Calculated properties

- N at the Σ3 (112)[1-10] symmetric tilt grain boundary in fcc Ir, 1.38 solute atoms per nm²: DFT-PBEsol (remark: the same calculation in r2SCAN missed its lab check) segregation energy from its most stable site in bulk Ir (negative if bound) (most stable site) -0.83 eV
- F diffusion along the Ir(111)/O-terminated α-quartz SiO2(0001) coincidence interface, coincidence-site match of 13:4 surface cells, θ = 13.9°, SiO2 strain -0.4%, -0.4%: RPBE (remark: the same calculation in r2SCAN missed its lab check; an idealized interface; metastable, as the host can rebuild around the defect; some host atoms leave their sites in the lowest form; the defect probably lies lower away from the interface) segregation energy from its most stable site in bulk Ir (negative if bound) -3.95 eV